Simulation summary

| Crystal | Space group | System | Theory | Remark | Result | experiment |
|---|---|---|---|---|---|---|
| cubic Rh-Zn-Al compound Rh2ZnAl | Fm-3m | +1% [001] uniaxial strain | DFT-PBEsol | - | near-Fermi-level density of states (DOS, window half-width ≈ 0.2 eV) 0.282 states/eV per atom; Fermi-surface average of vF 7.645 10⁵ m/s; E_strained − E_unstrained 0.890 meV/atom; σ (uniaxial, tension positive) 2.144 GPa | - |
| trigonal TiBaAs2O8 | P-3m1 | - | MS0 | doubtful | conduction-band effective mass 1.02 m₀ | - |
| monoclinic HfZrS4 (hafnium zirconium sulfide) | P2/m | (001) in-plane biaxial strain of -2.4% | DFT (LDA) | - | theoretical VBM–CBM gap 0.5 eV | - |
| WTaN2 | P3m1 | on the lattice of WMoN2 | HISS+SOC | - | theoretical VBM–CBM gap 0.0 eV | - |
| orthorhombic Sc4AsSe3 | Cmmm | (001) in-plane biaxial strain of +3% | DFT (LDA) | - | near-Fermi-level density of states (DOS, window half-width ≈ 0.2 eV) 0.464 states/eV per atom; E_strained − E_unstrained 17.39 meV/atom; average in-plane stress (tensile positive) 4.726 GPa | - |
| hexagonal InV4SiC2 | P-6m2 | - | DFT-r2SCAN | - | ΔHf -0.5 eV/atom | - |
| Ta2Pd3RhAl2 | I4mm | - | DFT-PBEsol | - | polycrystalline P-wave velocity 5.258 km s⁻¹; S-wave velocity of the polycrystalline material 2.718 km s⁻¹; ΘD (elastic) 370.0 K | - |
| trigonal dimolybdenum nitride | P-31m | lattice parameters set to V2N values | DFT (LDA) | - | theoretical VBM–CBM gap 0.0 eV | unstrained Mo2N (phase not stated): band gap = 0 eV (a metal, no gap) |